[r2SCAN] rubidium calcium zinc fluoride Rb2CaZnF6 in Fm-3m, no. 225, bromine incorporated on the fluorine sublattice, 1 out of 24: energy of substitution = 3.63 eV
[HSE06] AgZnPO4 in I-4, no. 82, antimony incorporated on the phosphorus sublattice, 1 out of 5 (remark: doubtful: it includes the strain energy of another functional's geometry): energy of substitution = 5.52 eV
[BEEF-vdW] barium niobium oxide BaNb7O9 in P4/mmm, no. 123, zinc incorporated on the niobium sublattice (site 3 of 3), 1 out of 14 (remark: doubtful: it includes the strain energy of another functional's geometry): energy of substitution = 2.37 eV
[r2SCAN] AuI in Fddd, Br substituting for I, 1 in 16 (remark: doubtful: it includes the strain energy of another functional's geometry): energy of substitution = -0.12 eV